underdense amorphous InGaZnO4 of density 5.53 g/cm³, O atom (of a hydroxyl; neighbours Ga at 1.91 Å (which has 4 O), Zn at 2.01 Å (4 O), In at 2.41 Å (6 O); H at 0.996 Å; 1.0 Å from the defect) at interstitial H (charge +1; as a hydroxyl; nearest metals Zn at 2.4 Å, Ga at 2.5 Å, Ga at 2.5 Å, In at 2.6 Å and In at 3.0 Å) | r2SCAN with half a core hole (remark: such values missed their lab check; a learned potential made the glass) | shift of the onset of the O K-edge absorption (relative to the same atom without the defect): 2.01 eV | shift of the centroid of the O K-edge absorption (relative to the same atom without the defect): 1.62 eV